Computed values

Calculations on Mg on Y's site in BaYCuTe2Se (Cmcm) with DFT-HSE06 yield a charge-state transition level (-/0) referenced to the VBM of 0.03 eV and a charge-state transition level (-/0) under the CBM of 1.24 eV.
With DFT-r2SCAN, we obtain for a dilute Cu solute in Ta3Al2C (P4132) (remark: it replaces Al) a ΔH_sol at saturation of 0.56 eV and a volume change of -2.0 Å³ per solute atom.